{"compound": "alpha-quartz silica", "space_group": "P3221", "system": "uniaxially strained by +1.5% along [0001]", "method": "LDA", "E_strain [meV atom⁻¹]": 0.564, "σ_uniaxial (tensile > 0) [GPa]": 1.478}
{"compound": "trigonal HfSn3SSe7", "space_group": "P3m1", "system": "(0001)-plane biaxial strain: +1.2%", "method": "LDA", "E_strain [meV atom⁻¹]": 2.596, "half-trace of the in-plane stress tensor (compression negative) [GPa]": 1.506}
{"compound": "hexagonal ScAuGe", "space_group": "P63mc", "system": "uniaxially strained by +1% along [11-20]", "method": "MACE-MPA-0 (machine-learned potential)", "E_strain [meV atom⁻¹]": 0.562, "σ_uniaxial (tensile > 0) [GPa]": 0.962}
{"compound": "Sn3SSe5", "space_group": "R3", "system": "+3.6% shear strain between [1-100] and [11-20]", "method": "rVV10", "E_strain [meV atom⁻¹]": 3.550, "σ_shear [GPa]": 1.194}
{"compound": "trigonal BeZnSe2", "space_group": "P3m1", "system": "uniaxially strained by -3% along [0001]", "method": "r²SCAN", "E_strain [meV atom⁻¹]": 8.547, "σ_uniaxial (tensile > 0) [GPa]": -4.521}
{"compound": "trigonal Ge3Si", "space_group": "P3m1", "system": "(0001)-plane biaxial strain: -2%", "method": "GGA-PBEsol", "E_strain [meV atom⁻¹]": 10.45, "half-trace of the in-plane stress tensor (compression negative) [GPa]": -3.998}
{"compound": "tetragonal SrCu2O2", "space_group": "I41/amd", "system": "uniaxially strained by -2% along [001]", "method": "rigid-ion Morse (force field)", "remark": "doubtful: it relaxed to a cell whose proportions differ from the given one's by over 8%", "E_strain [meV atom⁻¹]": 2.923, "σ_uniaxial (tensile > 0) [GPa]": -3.455}
{"compound": "trigonal Ta2TiCo9", "space_group": "P-3m1", "system": "(0001)-plane biaxial strain: -3%", "method": "PET-MAD-S 1.6 (machine-learned potential)", "E_strain [meV atom⁻¹]": 37.78, "half-trace of the in-plane stress tensor (compression negative) [GPa]": -18.83}
{"compound": "monoclinic zirconium trisulfide (ZrS3)", "space_group": "P21/m", "system": "(001)-plane biaxial strain: -2.4%", "method": "rev-vdW-DF2", "E_strain [meV atom⁻¹]": 11.27, "half-trace of the in-plane stress tensor (compression negative) [GPa]": -3.757}
{"compound": "tetragonal Zn2SnGeP4", "space_group": "I-4", "system": "applied [100]–[001] shear of +1.2%", "method": "GGA-PBEsol", "E_strain [meV atom⁻¹]": 0.554, "σ_shear [GPa]": 0.705}
{"compound": "cubic Ca3GaO", "space_group": "Pm-3m", "system": "(001)-plane biaxial strain: +1.6%", "method": "GGA-PBEsol", "remark": "doubtful: the k-mesh, or the interpolation on it, may be too coarse", "E_strain [meV atom⁻¹]": 3.098, "half-trace of the in-plane stress tensor (compression negative) [GPa]": 1.313}
{"compound": "Zn2Hg2SeTe3", "space_group": "P3m1", "system": "-0.8% biaxial strain in the (10-10) plane", "method": "GGA-PBEsol", "E_strain [meV atom⁻¹]": 0.838, "half-trace of the in-plane stress tensor (compression negative) [GPa]": -0.590}
{"compound": "monoclinic Ta2WO8", "space_group": "Cm", "system": "(001)-plane biaxial strain: +2.25%", "method": "SevenNet-0 (machine-learned potential)", "remark": "doubtful", "E_strain [meV atom⁻¹]": 23.27, "half-trace of the in-plane stress tensor (compression negative) [GPa]": 11.09}
{"compound": "Mg2Cd3Te5", "space_group": "I-4m2", "system": "+2.4% uniaxial strain along [100]", "method": "r²SCAN", "E_strain [meV atom⁻¹]": 2.356, "σ_uniaxial (tensile > 0) [GPa]": 0.902}
{"compound": "tetragonal Hg2GeSiAs4", "space_group": "I-4", "system": "uniaxially strained by -1% along [001]", "method": "B1WC", "E_strain [meV atom⁻¹]": 0.458, "σ_uniaxial (tensile > 0) [GPa]": -0.552}
{"compound": "tetragonal Fe6ZnGe", "space_group": "P4/mmm", "system": "(001)-plane biaxial strain: +1.6%", "method": "SevenNet-0 (machine-learned potential)", "E_strain [meV atom⁻¹]": 2.285, "half-trace of the in-plane stress tensor (compression negative) [GPa]": 1.784}
{"compound": "monoclinic Cu2CdSnSSe3", "space_group": "Cm", "system": "uniaxially strained by +2% along [010]", "method": "MACE-MPA-0 (machine-learned potential)", "E_strain [meV atom⁻¹]": 1.710, "σ_uniaxial (tensile > 0) [GPa]": 1.125}
{"compound": "monoclinic BaAg2SnS2Se2", "space_group": "C2", "system": "(001)-plane biaxial strain: -2%", "method": "PET-OMat-S+D3(BJ) (machine-learned potential)", "E_strain [meV atom⁻¹]": 3.467, "half-trace of the in-plane stress tensor (compression negative) [GPa]": -1.067}
{"compound": "orthorhombic ZrSi2CGe2", "space_group": "Imm2", "system": "(100)-plane biaxial strain: -1.5%", "method": "PET-OMat-S (machine-learned potential)", "E_strain [meV atom⁻¹]": 4.403, "half-trace of the in-plane stress tensor (compression negative) [GPa]": -2.431}
{"compound": "rhombohedral GeSiC2", "space_group": "R3m", "system": "applied [1-100]–[0001] shear of +3.6%", "method": "GGA-PBEsol", "E_strain [meV atom⁻¹]": 4.916, "σ_shear [GPa]": 3.715}
{"compound": "cubic TaNiSi", "space_group": "F-43m", "system": "(001)-plane biaxial strain: -1%", "method": "MACE-MPA-0 (machine-learned potential)", "E_strain [meV atom⁻¹]": 3.177, "half-trace of the in-plane stress tensor (compression negative) [GPa]": -3.427}
{"compound": "zinc-blende CdS", "space_group": "F-43m", "system": "+1% uniaxial strain along [001]", "method": "LAK", "E_strain [meV atom⁻¹]": 0.158, "σ_uniaxial (tensile > 0) [GPa]": 0.242}
{"compound": "hexagonal ZnWN2", "space_group": "P63/mmc", "system": "(10-10)-plane biaxial strain: -2.25%", "method": "GGA-PBEsol", "E_strain [meV atom⁻¹]": 19.89, "half-trace of the in-plane stress tensor (compression negative) [GPa]": -14.04}
{"compound": "rhombohedral HgZn4STe4", "space_group": "R3m", "system": "uniaxially strained by +0.5% along [1-100]", "method": "Stillinger-Weber (force field)", "E_strain [meV atom⁻¹]": 0.123, "σ_uniaxial (tensile > 0) [GPa]": 0.281}
{"compound": "tetragonal InAl3Sb4", "space_group": "I-42m", "system": "(100)-plane biaxial strain: -2%", "method": "PET-OMAD-S (machine-learned potential)", "E_strain [meV atom⁻¹]": 5.569, "half-trace of the in-plane stress tensor (compression negative) [GPa]": -1.483}
{"compound": "CsRb2MgBr5", "space_group": "Immm", "system": "+0.75% biaxial strain in the (100) plane", "method": "PET-MAD-S 1.6+D3(BJ) (machine-learned potential)", "E_strain [meV atom⁻¹]": 0.472, "half-trace of the in-plane stress tensor (compression negative) [GPa]": 0.280}
{"compound": "rhombohedral LiCuHfBr6", "space_group": "R3", "system": "applied [1-100]–[0001] shear of +1.5%", "method": "rVV10", "E_strain [meV atom⁻¹]": 0.107, "σ_shear [GPa]": 0.084}
{"compound": "monoclinic scandium niobate (ScNbO4)", "space_group": "C2/m", "system": "(001)-plane biaxial strain: +1.6%", "method": "r²SCAN", "E_strain [meV atom⁻¹]": 7.628, "half-trace of the in-plane stress tensor (compression negative) [GPa]": 5.381}
{"compound": "monoclinic PTO (PbTiO3)", "space_group": "P21/m", "system": "(100)-plane biaxial strain: -1.5%", "method": "r²SCAN", "E_strain [meV atom⁻¹]": 1.676, "half-trace of the in-plane stress tensor (compression negative) [GPa]": -1.157}
{"compound": "hexagonal silicon carbide (SiC)", "space_group": "P-6m2", "system": "uniaxial ε_[0001] = -3%, ε_⊥ = 0", "method": "r2SCAN+rVV10", "E_strain [meV atom⁻¹]": 1.404, "σ_uniaxial (tensile > 0) [GPa]": -1.046}
{"compound": "monoclinic CuCdAlS3", "space_group": "Cm", "system": "+2% equibiaxial strain in (001), other strain components zero", "method": "MACE-MPA-0 (machine-learned potential)", "E_strain [meV atom⁻¹]": 7.102, "half-trace of the in-plane stress tensor (compression negative) [GPa]": 2.583}
{"compound": "cassiterite (tin dioxide)", "system": "uniaxially strained by +3.6% along [001]", "method": "GGA-PBEsol", "E_strain [meV atom⁻¹]": 13.43, "σ_uniaxial (tensile > 0) [GPa]": 9.648}